Simulation summary

Q: What does HSE06 give for AgTaGe2 [P4/nmm, #129]?
A: The bulk elastic modulus is 141 GPa.

Q: What does PET-OMat-S (machine-learned potential) give for ZnMg4S5 [I-4m2, #119]?
A: The bulk elastic modulus is 57 GPa.

Q: What does PBEsol give for AgRh2Ru3 [P3m1, #156]?
A: The bulk elastic modulus is 267 GPa.

Task: estimate the PBEsol result for Zn2InPN4 [I-4].
Answer: bulk elastic modulus 177 GPa

Task: estimate the PET-OMat-S (machine-learned potential) result for InGa3As2Sb2 [R3m].
Answer: bulk elastic modulus 46 GPa

Q: What does PBEsol give for SnAlNaO4 [I-4, #82]?
A: The bulk elastic modulus is 44 GPa.

Task: estimate the HISS result for SnNiRhHf [F-43m, #216].
Answer: bulk elastic modulus 191 GPa

Task: estimate the PBEsol result for CsAgSn2O3 [C2].
Answer: bulk elastic modulus 18 GPa

Q: What does GFN1-xTB (tight binding) give for Ga4PAs2Sb [I-4, #82]?
A: The bulk elastic modulus is 60 GPa.

Task: estimate the PET-OMat-S (machine-learned potential) result for In4P2AsSb [P-4m2].
Answer: bulk elastic modulus 48 GPa

Q: What does PET-OMat-S (machine-learned potential) give for ZrHfCSb [P-6m2, #187]?
A: The bulk elastic modulus is 137 GPa.

Task: estimate the BEEF-vdW result for ZnPb2O2Cl2 [C2/m, #12].
Answer: bulk elastic modulus 27 GPa

Q: What does PET-OMat-S (machine-learned potential) give for Ga2Al3NPAs3 [Cm, #8]?
A: The bulk elastic modulus is 76 GPa.

Q: What does r²SCAN give for AgIn3Au4Sr4 [P1, #1]?
A: The bulk elastic modulus is 52 GPa.

Q: What does PBEsol give for Au2Cs2Se3S [Amm2, #38]?
A: The bulk elastic modulus is 22 GPa.

Q: What does PET-OMAD-S (machine-learned potential) give for FeMn [P4/mmm, #123]?
A: The bulk elastic modulus is 280 GPa.

Task: estimate the PBEsol result for Au4SrP2 [R-3m, #166].
Answer: bulk elastic modulus 89 GPa

Q: What does HSE06 give for GaZnTi2 [I4/mmm, #139]?
A: The bulk elastic modulus is 123 GPa.

Q: What does CAM-B3LYP give for Zn2CdMgSe2S2 [C2, #5]?
A: The bulk elastic modulus is 63 GPa.

Task: estimate the PET-OMAD-S (machine-learned potential) result for GaCdCuS3 [Cm, #8].
Answer: bulk elastic modulus 73 GPa

Task: estimate the PET-OMAD-S (machine-learned potential) result for Ga2Zn2MgSr [P-3m1, #164].
Answer: bulk elastic modulus 49 GPa

Task: estimate the PET-OMAD-S (machine-learned potential) result for Cu2CdCl4 [P-42m].
Answer: bulk elastic modulus 24 GPa

Task: estimate the PET-OMAD-S (machine-learned potential) result for InP [Cmc21, #36].
Answer: bulk elastic modulus 64 GPa
In the lab, InP (cubic, F-43m) shows a bulk modulus of 71 GPa.

Task: estimate the SevenNet-l3i5 (machine-learned potential) result for SnCuAg2S4 [I-4, #82].
Answer: bulk elastic modulus 56 GPa

Q: What does HSE06 give for Rh2TiHfBa2P4 [C222, #21]?
A: The bulk elastic modulus is 80 GPa.

Q: What does PBEsol give for RhZrHf2 [P4/mmm, #123]?
A: The bulk elastic modulus is 136 GPa.

Task: estimate the PBEsol result for SrAu2Cd [R-3m].
Answer: bulk elastic modulus 53 GPa

Task: estimate the PBEsol result for PbMgCs2S4 [I-42m, #121].
Answer: bulk elastic modulus 23 GPa

Task: estimate the PET-MAD-S 1.6 (machine-learned potential) result for PtMgLiAs [F-43m, #216].
Answer: bulk elastic modulus 82 GPa

Q: What does PET-MAD-S 1.6 (machine-learned potential) give for Mg5Se2STe2 [Cm, #8]?
A: The bulk elastic modulus is 44 GPa.

Task: estimate the BEEF-vdW result for CsKPt3Se4 [Fmm2].
Answer: bulk elastic modulus 16 GPa

Task: estimate the HSE06 result for Sn5Sr [P6/mmm, #191].
Answer: bulk elastic modulus 41 GPa